First-principles data

RhSi (rhodium monosilicide) (Pnma), phosphorus interstitial defect (P_i) / PBEsol (remark: not checked against measurements; a host atom left its site as it relaxed; may not be converged with the cell's size; may depend on the cell's size) / formation energy relative to the most stable P site in the extreme Rh-rich limit, where a native defect has zero formation energy: 4.68 eV / formation energy relative to the most stable P site in the extreme Si-rich limit, where a native defect has zero formation energy: 1.67 eV / ΔEf relative to the most stable P site (midpoint chemical potentials): 3.18 eV
PtSi (platinum monosilicide) (Pnma), phosphorus atom occupying a platinum lattice site (P_Pt) / r2SCAN (remark: not checked against measurements; the crystal distorts easily, so it may depend on the cell) / formation energy relative to the most stable P site in the extreme Pt-rich limit, where a native defect has zero formation energy: 1.20 eV / formation energy relative to the most stable P site in the extreme Si-rich limit, where a native defect has zero formation energy: 0.09 eV / ΔEf relative to the most stable P site (midpoint chemical potentials): 0.64 eV